DFT results

crystal; symmetry; functional; result
Cu2SeS; P-4m2; r2SCAN; maximum ρλ over the transport axes 11.9 ×10⁻¹⁶ Ω m²
tetragonal ZrNbAu; P4/nmm; r2SCAN; maximum ρλ over the transport axes 16.7 ×10⁻¹⁶ Ω m²
VW2Mo2; C2/m; r2SCAN; maximum ρλ over the transport axes 9.66 ×10⁻¹⁶ Ω m²
orthorhombic TiFeAs; Pnma; r2SCAN; maximum ρλ over the transport axes 31.7 ×10⁻¹⁶ Ω m²
orthorhombic La6Zn5Sn; Cmmm; r2SCAN; maximum ρλ over the transport axes 25.9 ×10⁻¹⁶ Ω m²
monoclinic NiCuAu; C2/m; r2SCAN; maximum ρλ over the transport axes 13.4 ×10⁻¹⁶ Ω m²
trigonal Sc3AsS2; P-3m1; r2SCAN; maximum ρλ over the transport axes 15.2 ×10⁻¹⁶ Ω m²
TiCoPdZn; P4mm; r2SCAN; "maximum ρλ over the transport axes 17.8 ×10⁻¹⁶ Ω m²; current spin polarization 19 %"